DFT results

r2SCAN+rVV10 with HSE06 band edges run on I-42d AgGaSe2(110) contacted by P6/mmm CoSn(10-10) (remark: this method failed a lab check: a barrier's change between two metals on one substrate) finished: Schottky barrier Φ_n = 0.35 eV, Schottky barrier Φ_p = 1.04 eV
r2SCAN+rVV10 with HSE06 band edges run on Pnma GaO2H(100)/Fm-3m MgS(100) heterostructure finished: valence-band edge of GaO2H above that of MgS = -2.31 eV, conduction-band edge of GaO2H above that of MgS = -0.62 eV